Compound; System; Method; Remark; Result
bare α-quartz SiO2(0001), closed by siloxane bridges; "band of the antisymmetric C-H stretch of CH3 bonded to N (the 4th highest in wavenumber of 4 such; 4 modes per cell) at the reacting site after the step Hf(NEtMe)4 → Hf(NEtMe)3* + NEtMe*, cell area 1.4 nm²"; r2SCAN+rVV10; "such values missed their lab check in r2SCAN+rVV10; the product may have lower forms"; "ν̃_harm of the band's lowest-wavenumber component 2968 cm-1; harmonic vibrational frequency of the band's highest mode 3010 cm-1"
clean a-Al2O3 surface; reaction Hf(NEtMe)4 → Hf(NEtMe)3* + NEtMe* (Hf(NEtMe)4 = tetrakis(ethylmethylamido)hafnium), at a gas pressure of 10 Pa, in a 1.11 nm² simulation cell; transition-state theory on HSE06-D3(BJ)//r2SCAN+rVV10; "r2SCAN+rVV10 missed its lab check on sticking probabilities; an unconfirmed saddle; crowded by its periodic images; includes a rearrangement of the surface; one patch of a glass that a learned potential made; the product can fall back, so it assumes a further step that takes 1 s; with estimated vibrations"; "log10 of the net rate per site in s⁻¹ at 150 °C, ignoring competing reactions -12.2; log10 of the net rate per site in s⁻¹ at 250 °C, ignoring competing reactions -9.6; log10 of the net rate per site in s⁻¹ at 350 °C, ignoring competing reactions -7.8; log10 of the net rate per site in s⁻¹ at 450 °C, ignoring competing reactions -6.6"